{"compound": "nickel monoaluminide (NiAl)", "space_group": "Pm-3m", "system": "[1-10] step on the (110) surface, unreconstructed, one layer high, from the vicinal (5 5 -1) surface with terraces 14.3 Å wide, lowest-energy edge termination in PBEsol at midway chemical potentials, whose least coordinated atom is Al with 7 neighbours, with 0.5 more Al atoms per period than the crystal and its terraces would have, for the Ni atom with 9 neighbours within 2.98 Å", "method": "DFT (PBEsol)", "displacement Δz from the ideal bulk site along the outward normal of the vicinal surface [angstrom]": -0.17, "average relative bond-length change Δd/d_bulk [%]": -1.9, "εd − EF (occupied states only) [eV]": -2.00}
{"compound": "the gas-phase reaction Ti(CH3)2Cp2 → Ti(CH2)Cp2 + CH4", "method": "optB88-vdW//PBE0-D3(BJ)", "remark": "the same calculation in ωB97M-V missed its lab check on main-group barriers", "ΔH‡(298 K), single step [kJ/mol]": 113.5}
{"compound": "sellaite (magnesium fluoride)", "system": "interstitial oxygen atom (O_i)", "method": "DD-RSH-CAM", "remark": "a lower state may be missing; this method missed its lab check on levels", "luminescence band width at 300 K for capture of a hole by the defect with charge -1 [eV]": 1.29}
{"compound": "the gas-phase dissociative electron attachment e⁻ + SH → S⁻ + H", "method": "B2GP-PLYP-D3(BJ)//ωB97X-D3(BJ)", "remark": "not checked against measurements", "thermochemical threshold at 0 K [eV]": 1.53}
{"compound": "α-Al2O3", "space_group": "R-3c", "system": "interstitial C, net spin 1 μB at charge +1 and 0 μB at charge 0, in a metastable form at charge 0", "method": "HISS", "remark": "one charge is never the lowest (negative U)", "generalized coordinate change ΔQ, charge states +1/0 [amu^½ Å]": 5.23, "maximum atomic displacement between charge states +1 and 0 [angstrom]": 1.00}
{"compound": "cleavage of iodine from surface-bound SiIN(CH3)2, with SiN(CH3)2 and I both staying adsorbed, on C54-TiSi2(111) terminated by silicon", "method": "harmonic transition-state theory on RPBE//rev-vdW-DF2", "log10 of the forward rate coefficient in s⁻¹ at 200 °C": 11.2, "log10 of the forward rate coefficient in s⁻¹ at 300 °C": 11.6, "log10 of the forward rate coefficient in s⁻¹ at 400 °C": 12.0, "log10 of the reverse rate coefficient in s⁻¹ per surface site at 300 °C, for unit coverages of the reacting species": 10.8}
{"compound": "BPSG with an atomic ratio B:P:Si = 3:2:14 (modeled as Si28B6P4O75)", "system": "reaction Si-O + HF → Si-F + H-O of one molecule with one Si-O bond, at one 1.61 Å bond picked as typical, with the attacked Si bonded to 4 O, and the leaving O to 2 Si at an angle of 150° to the bond, in the product", "method": "r²SCAN+rVV10", "remark": "the glass is a bond-switching model", "net atomic charge on the attacked Si (Bader) [e]": 3.28, "leaving O Bader charge [e]": -1.45, "Bader charge on the F atom of the molecule [e]": -0.85, "QTAIM charge of the transferred H atom [e]": 0.66}
{"compound": "boron nitride (BN)", "space_group": "F-43m", "system": "substitutional O solute on the N site at a coherent (111) twin boundary, a rotation twin, charge +1", "method": "DFT (r2SCAN)", "QTAIM charge of O in the site adjacent to the fault plane [e]": -1.57, "nearest-neighbour distance of O at the site closest to the fault plane [angstrom]": 1.646, "Q_Bader(O), far from the fault [e]": -1.57, "O nearest-neighbour distance far from the fault plane [angstrom]": 1.644}